Simulation summary

1. SrCaTi$_{2}$O$_{6}$ (space group I-42m, No. 121): LDA+U calculated band-gap energy 2.40 eV
2. KLaGeSe$_{4}$ (space group P2$_{1}$, No. 4): r2SCAN0 calculated max. energy gap near E$_{F}$ 3.654 eV, calculated electronic gap between occupied and empty levels 3.654 eV
3. Zr$_{6}$PdTe$_{2}$ (space group P31m, No. 157): optB88-vdW DOS near E$_{F}$ (about ±0.4 eV) 0.741 states/eV per atom
4. Cr2Mn3Al (space group P4/mmm): PBEsol second-order elastic constant C$_{33}$ 422.5 GPa, second-order elastic constant C$_{44}$ 126.9 GPa, Hill-averaged Poisson ratio 0.269, polycrystalline P-wave velocity 7.682 km/s, polycrystalline transverse sound velocity 4.318 km/s, Debye temperature (elastic) 641.5 K
5. MgCd$_{4}$S$_{3}$Se$_{2}$ (space group Cm, No. 8): r2SCAN directional harmonic mean hole mass ⟨1/m$_{h}$*⟩⁻¹ 0.449 m₀
6. AgH$_{4}$WNS$_{4}$ (space group I-4, No. 82), As substituting for N, 1 out of 4: TASK strong-absorption onset (α = 10 μm⁻¹) 2.481 eV, reflectance at 589 nm 21.49 %, refractive index at 589 nm 2.729, extinction coefficient at 589 nm 0.000, refractive index at 193 nm 1.940, extinction coefficient at 193 nm 1.224
7. VGa$_{3}$ (space group I4/mmm, No. 139): HSE06 (remark: doubtful: it includes the strain energy of another functional's geometry) heat of formation -0.23 eV/atom
8. TiTa$_{2}$Ru$_{4}$Al, slab model of the (110) surface, thickness ≈ 9 Å, Ir substituted for the outermost Al: HSE06 calculated band-gap energy 0.00 eV
9. gallium tantalate(010) surface (space group Pbcn, No. 60), film thickness 17.4 Å: r2SCAN+D3(BJ) IP 7.31 eV
10. Sr$_{6}$Sb$_{3}$O$_{2}$(101) surface (space group I4/mmm, No. 139), film thickness 9.7 Å: PBEsol calculated band-gap energy 0.00 eV
11. BaScCuSe$_{3}$ (space group P2$_{1}$/m, No. 11), Sb substituting for Se (next to 1 Cu and 2 Sc), 1 out of 12: r2SCAN a-axis lattice constant 8.622 Å, b lattice parameter 4.047 Å, cell parameter along the c axis 9.276 Å, average distance from the impurity site to the 3 nearest atoms 2.762 Å, relative variation of the volume per atom 2.023 %
12. YLF (YLF), (001) slab, film thickness 13.3 Å: SevenNet-l3i5+D3(BJ) (machine-learned potential) γ$_{surf}$ 0.83 J/m2
13. HgC$_{4}$N$_{2}$H$_{4}$Br$_{2}$(100) surface (space group C2/m, No. 12), film thickness 17.9 Å: PBEsol electron affinity 3.96 eV
14. Y2In3Al3N8 (space group P-4), neutral Al vacancy (site 1 of 2), 32-atom cell: TASK total magnetization of the cell 3 μ_B, maximum spin magnetic moment on a single atom 0.603 μ_B
15. MoNi2 (space group I4/mmm), (001) surface, 16.1 Å film: r2SCAN+rVV10 (remark: doubtful: it includes the strain energy of another functional's geometry) γ$_{surf}$ 2.72 J/m2
16. PdNiCuGa (space group I-4m2), Si substituting for Ga, 1 in 8: r2SCAN a-axis lattice constant 3.838 Å, cell parameter along the c axis 6.793 Å, average distance from the impurity site to the 12 nearest atoms 2.583 Å, relative variation of the volume per atom -0.531 %
17. Ta2Ru3IrAl2 (space group P4mm): HISS calculated band-gap energy 0.00 eV
18. Tl$_{4}$ZrTe$_{4}$(110) surface (space group C2/m, No. 12), film thickness 16.2 Å: r2SCAN+rVV10 (remark: doubtful: it includes the strain energy of another functional's geometry) γ$_{surf}$ 0.42 J/m2
19. LaPdSn (space group Pnma): r2SCAN+SOC DOS near E$_{F}$ (about ±0.4 eV) 0.659 states/eV per atom
20. Ba$_{4}$AgGe (space group C2/c, No. 15): r2SCAN a-axis lattice constant 10.82 Å, b lattice parameter 15.25 Å, cell parameter along the c axis 8.028 Å, theoretical density 4.644 g/cm^3, ⟨d$_{NN}$⟩ 3.413 Å, cell angle beta (conventional cell) 128.0 deg
21. Hf$_{2}$FePtSb$_{2}$ (space group I-42d, No. 122): PET-OMat-S (machine-learned potential) average volume per atom 20.1 A^3/atom
22. Ba3Zn4Ge2 (space group C2/m), (110) surface, 16.5 Å film: PET-MAD-S 1.6 (machine-learned potential) γ$_{surf}$ 0.78 J/m2
23. Au (space group Im-3m): r2SCAN+SOC DOS near E$_{F}$ (about ±0.4 eV) 0.280 states/eV per atom
24. MgY$_{2}$F$_{8}$(110) surface (space group C2/m, No. 12), film thickness 11.0 Å: PBEsol (remark: doubtful: the cell may not be fully relaxed) IP 7.14 eV
25. MnRu$_{2}$Sn (space group Fm-3m, No. 225): PBEsol (remark: not the ground state) heat of formation -0.08 eV/atom
26. Cd$_{5}$HgS$_{3}$Se$_{3}$ (space group Cm, No. 8): GLLB-SC electron effective mass m* 0.11 m₀
27. TiCo4Al3 (space group I4/mmm): r2SCAN DOS near E$_{F}$ (about ±0.4 eV) 0.421 states/eV per atom, degree of spin polarisation around E$_{F}$ 57.84 %, maximum spin magnetic moment on a single atom 0.506 μ_B
28. CaCu$_{4}$Zn$_{4}$, slab model of the (101) surface, approximately 11 Å thick, indexed in the ordered unit cell, with Mn on the outermost Cu sites: PBEsol net spin moment 0.31 Bohr magnetons per atom
29. BaPtIrGe$_{2}$ (space group I-4m2, No. 119), neutral antisite Pt on the Ir sublattice, supercell size: 25 atoms, reference: pure elements: N12 (remark: doubtful: it includes the strain energy of another functional's geometry) defect formation enthalpy ΔH$_{f}$ -0.07 eV
30. Mg$_{2}$Cd$_{2}$SeTe$_{3}$ (space group R3m, No. 160), vanadium substituting for Cd (next to 4 Te), 1 out of 8: r2SCAN (remark: doubtful: the run may have ended in a false, metastable or unconverged electronic or spin state) average distance from the impurity site to the 4 nearest atoms 2.718 Å
31. Ta$_{2}$Mo$_{2}$CN(11-20) surface (space group P-3m1, No. 164), film thickness 9.3 Å: r2SCAN ⟨d$_{NN}$⟩ 2.083 Å, distance between the top and bottom atomic planes of the slab 7.695 Å, minimum atomic pair distance r$_{min}$ 1.966 Å
32. uranium borocarbide(100) surface (space group Cmcm, No. 63), film thickness 5.4 Å: PBEsol+SOC (remark: doubtful: it includes the strain energy of another functional's geometry) γ$_{surf}$ 2.99 J/m2